First-principles data

r²SCAN gives Zn3Ga9O16 [P-4m2] a shear modulus of 81 GPa and a Young's modulus of 213 GPa.
r²SCAN predicts that Sr2AlNbO6 (strontium aluminum niobate) [Fm-3m] has a volume of 12 Å³ per atom.